According to LAK + Landauer transport, P substituting for Ni at the Σ3 (112)[1-10] symmetric tilt grain boundary in CsCl-type NiAl (2.49 solute atoms per nm²) (remark: the same calculation in r2SCAN missed its lab check on pure metals' clean boundaries; may not be converged) has a segregation-induced change in GB specific resistance of 0.463 fΩ m², an AR of 0.769 fΩ m², a mean electron reflectance of 44.6 % and an area-normalised Landauer conductance, G/A of 0.5794 ×10¹⁵ S/m².

According to PBEsol + Landauer transport, the Si-doped Σ9 (221)[11̄0] symmetric tilt grain boundary in bcc Mo (occupying Mo lattice sites, 3.36 solutes per nm²) (remark: the same calculation in r2SCAN missed its lab check on pure metals' clean boundaries; may not be converged) has a segregation-induced change in GB specific resistance of 0.186 fΩ m², an AR of 1.03 fΩ m², a mean electron reflectance of 56.1 % and an area-normalised Landauer conductance, G/A of 0.5438 ×10¹⁵ S/m².

At the LDA + Landauer transport level, Mn substituting for Al at the Σ5 (310)[001] symmetric tilt grain boundary in L12 Al3Sc (1.89 solute atoms per nm²) (remark: the same calculation in r2SCAN missed its lab check on pure metals' clean boundaries; the functionals differ widely on the added resistance; what a magnetic solute adds depends strongly on the functional; may not be converged) shows a segregation-induced change in GB specific resistance of 0.060 fΩ m², an AR of 1.82 fΩ m², a mean electron reflectance of 51.4 % and an area-normalised Landauer conductance, G/A of 0.2817 ×10¹⁵ S/m².

At the r2SCAN + Landauer transport level, S at the Σ11 (113)[11̄0] STGB of Ir (fcc) (occupying Ir lattice sites, 2.72 solutes per nm²) (remark: this method missed its lab check on pure metals' clean boundaries; may not be converged) shows a segregation-induced change in GB specific resistance of 0.15 fΩ m², an AR of 0.434 fΩ m², a mean electron reflectance of 46.9 % and an area-normalised Landauer conductance, G/A of 1.081 ×10¹⁵ S/m².